r2SCAN run on rhombohedral Ge3N8Zr3 [R-3m] finished: calculated band gap = 0.00 eV
HSE06@PBE run on cubic Ba2BiTaS6 (barium bismuth tantalum sulfide) [Fm-3m] finished: calculated band gap = 2.03 eV
LDA run on cubic ruthenium (Ru) [Fm-3m] finished: elastic constant C44 = 286.1 GPa, Poisson's ratio (Hill average) = 0.250, longitudinal speed of sound in a polycrystal = 7.140 km/s, transverse speed of sound in a polycrystal = 4.122 km/s, elastic Debye temperature = 577.3 K; vs experiment: Ru (A3, P63/mmc): Debye temperature = 580 K; Ru (P63/mmc): longitudinal speed of sound = 6530 m/s, or 6.53 km/s; Ru (hcp, P63/mmc): Poisson's ratio = 0.25 (298 K, annealed), transverse speed of sound = 3740 m/s
HSE03 run on tetragonal PbZnTe2 (lead zinc telluride) [I4/mcm], at 2 GPa finished: calculated band gap = 0.27 eV
PBEsol run on SnSiC2 [P-4m2], -1.5% biaxial strain in the (110) plane finished: calculated band gap = 0.91 eV
LDA run on Cd2SnZnO4 [Amm2], at 4 GPa finished: calculated smallest direct gap = 1.723 eV
SCAN run on tetragonal Cs2HgO2 (cesium mercury oxide) [I4/mmm], +2% biaxial strain in the (001) plane, other dimensions held finished: calculated band gap = 2.49 eV
r2SCAN run on AuAlTe2 [R-3m] finished: energy of formation = -0.17 eV/atom
PBE run on orthorhombic GeSi7VW3 [Imm2] finished: density of states within about 0.4 eV of the Fermi level = 0.253 states/eV per atom
LDA run on orthorhombic BiS3Sb [Immm], at 6 GPa finished: density of states within about 0.2 eV of the Fermi level = 0.326 states/eV per atom
LDA run on tetragonal SrCa2F6 (strontium calcium fluoride) [I4/mmm] (remark: doubtful) finished: hole mass (harmonic mean over directions) = 1.918 m_e
rSCAN run on AgBS2 [I-42d] finished: calculated band gap = 2.37 eV